Calculations on CaLa2Te4 (space group I-42d) with r2SCAN+rVV10 yield an energy above hull of 19 meV/atom, a cohesive energy of 4.83 eV/atom, a density of 6.13 g/cm³ and a formation energy with spin-orbit coupling of -1.871 eV/atom. Calculations on SrPd8P2 (space group C2/m) with r2SCAN (remark: metallic, and in good metals electrons carry most of the heat) yield a bulk over shear modulus of 2.98, a longitudinal sound speed of 4.67 km/s, a transverse sound speed of 2.25 km/s, a mean sound speed of 2.53 km/s, a Debye temperature of 297 K and a minimum lattice thermal conductivity of 0.79 W/(m K). With r2SCAN, we obtain for Ba2IrCuGa6 (space group R-3m) a reflectance (450 nm) of 54 %, a reflectance (550 nm) of 57 %, a reflectance (633 nm) of 53 % and a reflectance (650 nm) of 52 %. With r2SCAN, we obtain for LaRh3Ge2 (space group Imma) a states at the Fermi level per eV per atom of its element (La 5d) of 0.22, a states at the Fermi level per eV per atom of its element (La 4f) of 0.021, a states at the Fermi level per eV per atom of its element (Rh 4d) of 0.12, a states at the Fermi level per eV per atom of its element (Ge 4s) of 0.014 and a states at the Fermi level per eV per atom of its element (Ge 4p) of 0.099.